## hexagonal lanthanum(III) oxide (P-3m1, no. 164), Al_{La}–V_{O} pair, charge -2, spin 1, on the O site with 4 La at a mean 2.39 Å, about C1 symmetry, nucleus: La with 7 O at 2.32 to 2.73 Å, 6.76 Å from the atom with the most spin
HSE results
remark: hardly checked against measurements for such a metal; the ground state is unsure; probably depends on the cell's size; the orbital term is left out, and may be large; the isotropic part lacks core polarization
isotropic hyperfine constant a_iso of ¹³⁹La: 16.0 MHz
b(¹³⁹La) (A∥ = a_iso + 2b): -0.28 MHz

## m-zirconium oxide, La_{Zr}–Ta_{Zr} pair, charge +1, spin 1/2, about C1 symmetry, nucleus: La with 7 O at 2.24 to 2.46 Å, part of the defect, 4.42 Å from the atom with the most spin
PBEsol on HSE06 geometries results
remark: hardly checked against measurements for such a metal; a lower, rearranged state exists; the isotropic part lacks core polarization
isotropic hyperfine constant a_iso of ¹³⁹La: 61.8 MHz
b(¹³⁹La) (A∥ = a_iso + 2b): 35.1 MHz

## HZO (Pc, no. 7), La_{Zr}–V_{O} pair, polar orthorhombic phase, Hf and Zr in alternate (001) planes, charge 0, spin 1/2, on the O site with 1 Hf and 2 Zr at a mean 2.11 Å, about C1 symmetry, nucleus: La with 7 O at 2.30 to 2.81 Å, part of the defect, 3.71 Å from the atom with the most spin
HSE results
remark: the isotropic part lacks core polarization
isotropic hyperfine constant a_iso of ¹³⁹La: 377 MHz
b(¹³⁹La) (A∥ = a_iso + 2b): 42.9 MHz

## ZrSiO4 (I41/amd), La on Zr's site next to La on Zr's site, charge -1, spin 1/2, about Cs symmetry, nucleus: La with 8 O at 2.27 to 2.49 Å, part of the defect, 2.39 Å from the atom with the most spin
DD-PBE0 on HSE06 geometries results
remark: the isotropic part lacks core polarization
isotropic hyperfine constant a_iso of ¹³⁹La: -10.5 MHz
b(¹³⁹La) (A∥ = a_iso + 2b): 35.9 MHz

## tetragonal hafnium orthosilicate (I4_1/amd, no. 141), La_{Hf}–La_{Hf} pair, charge 0, spin 1, about C1 symmetry, nucleus: La with 8 O at 2.27 to 2.52 Å, part of the defect, 6.05 Å from the atom with the most spin
DD-PBE0 on HSE06 geometries results
remark: the defect's images may have set the spin's place; the isotropic part lacks core polarization
isotropic hyperfine constant a_iso of ¹³⁹La: -25.2 MHz
b(¹³⁹La) (A∥ = a_iso + 2b): 30.0 MHz